Simulation summary

compound & symmetry & system & theory & remark & result \\
\hline
PdPtZn₂ intermetallic & I4/mmm, no. 139 & species: Zn, start: crystal & BEEF-vdW & - & energy change ΔE_rxn on separating out solid Zn 0.92 eV per Zn atom; mass of zinc liberated in step 1 relative to initial sample mass 7.6 % \\
Rh₃Pt₅Zn₄ intermetallic & P4/mmm, no. 123 & - & r²SCAN & the crystal is unstable & energy change ΔE_rxn on separating out solid Zn 0.97 eV per Zn atom \\
RhPtZn₂ intermetallic & P4/mmm, no. 123 & - & r²SCAN & the crystal is unstable & energy change ΔE_rxn on separating out solid Zn 0.98 eV per Zn atom \\
zinc rhodium oxide Zn₂RhO₄ & Imma, no. 74 & - & r²SCAN & the crystal is unstable & energy change ΔE_rxn on separating out solid Zn 3.09 eV per Zn atom \\